Calculated properties

Task: estimate the HSE06 on r2SCAN geometries result for an O atom (bonded to 2 In and 1 Ga; 2.99 Å from the defect) at interstitial H (charge -1; as a hydroxyl; nearest metals Zn at 2.3 Å, In at 2.6 Å, Zn at 2.9 Å, In at 2.9 Å and Ga at 2.9 Å) in amorphous InGaZnO4 of low density (5.53 g/cm³) (remark: such values missed their lab check; a learned potential made the glass; metals trap two of the electrons, and in HSE06 such forms are almost never as stable as charge +1).
Answer: ¹⁷O C_Q 5.35 MHz